First-principles data

rhombohedral PtAu(10-10) in R-3m, #166 (5.8 Å film) was studied in DFT (PBE), where its surface energy per unit area equals 1.25 J m-2. tetragonal GeO2(100) (6.7 Å film) was studied in SevenNet-0 (machine-learned potential), where its surface energy per unit area equals 0.78 J m-2. orthorhombic TiSi(100) in Cmmm, #65 (3.6 Å film) was studied in DFT (PBE), where its surface energy per unit area equals 1.63 J m-2. orthorhombic PdNiSi2(010) in Pmn21, #31 (16.1 Å film) was studied in PET-OMAD-S (machine-learned potential), where its surface energy per unit area equals 1.78 J m-2. Within PET-OMat-S (machine-learned potential), the (11-20) surface of Ti4CrFe2Ni in R3m (10.6 Å film) is found to have a surface energy per unit area of 2.12 J m-2. orthorhombic Ba3LaAs2(100) in Immm, #71 (9.3 Å film) was studied in DFT (r2SCAN), where its surface energy per unit area equals 0.37 J m-2. trigonal ScYAlN3(11-20) in P3m1, #156 (7.9 Å film) was studied in DFT (LDA), where its surface energy per unit area equals 2.46 J m-2. orthorhombic Co9Cu(010) in Amm2, #38 (6.3 Å film) was studied in DFT (LDA) (remark: doubtful: it includes the strain energy of another functional's geometry), where its surface energy per unit area equals 3.97 J m-2. monoclinic BaAsBr(010) in Cc, #9 (4.9 Å film) was studied in DFT (LDA) (remark: doubtful: it includes the strain energy of another functional's geometry), where its surface energy per unit area equals -0.05 J m-2. L10-ordered MnGa(110) (7.6 Å film) was studied in MACE-MPA-0 (machine-learned potential), where its surface energy per unit area equals 1.29 J m-2. Within WC, the (001) surface of rock-salt AgCl in Fm-3m (5.4 Å film) (remark: doubtful: it includes the strain energy of another functional's geometry) is found to have a surface energy per unit area of 0.20 J m-2. Within DFT (r2SCAN), rhombohedral NaMoO2(11-20) in R-3m, #166 (7.1 Å film) (remark: doubtful: it includes the strain energy of another functional's geometry) is found to have a surface energy per unit area of 1.27 J m-2.